Simulation summary

Crystal; Symmetry; Case; Method; Bulk modulus [GPa]
Mo2W5; R-3m; on the lattice of Ta2W5; r2SCAN; 265
Sr2PtAuIn12; I4/mmm; -; PBEsol; 54
ZrRh2Cu; I4/mmm; -; SevenNet-0 (machine-learned potential); 200
MnFe2MgN; P4/mmm; -; SOGGA; 202